Calculated properties

| Formula | Symmetry | Case | Method | Remark | Result |
|---|---|---|---|---|---|
| ScPd2Pb | Fm-3m | (110)-oriented surface, 4.7 Å film | r²SCAN+rVV10 | - | vacuum work function 3.92 eV |
| Fe8Zn | I4/mmm | - | optPBE-vdW | - | net magnetic moment μ 2.08 μ_B/atom |
| URu2Si2 | I4/mmm | - | DFT (r2SCAN) | not the ground state | net magnetic moment μ 0.46 μ_B/atom |
| Cs2GeF2Cl4 | I4/mmm | (100)-oriented surface, 3.5 Å film | hybrid DFT (HSE06) | - | avg. NN distance r_NN 2.381 Å; separation of the film's two opposite outermost atomic planes 3.288 Å; minimum interatomic distance 1.793 Å |
| Sc4SnBiN2 | P-6m2 | (11-20)-oriented surface, 5.0 Å film | DFT (LDA) | doubtful: it includes the strain energy of another functional's geometry | surface energy σ 1.56 J/m2 |
| Ca3ScCoO6 | R-3c | substitutional Mg impurity at the Co site (MgCo), 1 in 4 | EV93 | - | total magnetization of the cell 0.996 μ_B; largest local magnetic moment (spin contribution) 0.344 μ_B |
| chalcopyrite CuInTe2 | - | substitutional Al impurity at the In site (AlIn), 1 in 8 | r²SCAN+SOC | doubtful: it includes the strain energy of another functional's geometry | substitution energy -0.16 eV |
| Sr2GaSiN | P21/m | - | PET-OMat-S (machine-learned potential) | - | volume per atom 23.5 Å^3/atom |
| Sc4BBr3Cl2 | C2/m | - | hybrid DFT (HSE06) | - | calculated energy band gap 0.00 eV |
| ScAl3N4 | P-43m | - | PET-OMat-S (machine-learned potential) | - | volume per atom 11.6 Å^3/atom |
| stannite Cu2CdSiTe4 | - | - | DFT (r2SCAN) | - | calculated widest gap in the density of states around E_F 0.741 eV; calculated energy separation between the highest filled and lowest empty states 0.741 eV |
| YSc2S3 | P-3m1 | (11-20) surface, 5.6 Å film | DFT (r2SCAN) | - | vacuum work function 2.63 eV |
| L12 MnPt3 | - | (311)-oriented surface, 7.0 Å film | DFT (PBEsol) | - | avg. NN distance r_NN 2.644 Å; separation of the film's two opposite outermost atomic planes 5.653 Å; minimum interatomic distance 2.608 Å |
| Ca4Sb2S | I-42d | neutral interstitial H (H_{i}), 28-atom cell | DFT (r2SCAN) | - | largest displacement of a host atom 0.358 Å |
| Y2AuSi2 | - | (100) film, about 10 Å thick (on the ordered crystal's own axes) | DFT (PBEsol) | - | vacuum work function 3.14 eV |
| ScZrPtPd | - | thin film exposing the (110) face, about 9 Å thick, with Ag for the outermost Pd | DFT (LDA) | - | vacuum work function 3.47 eV |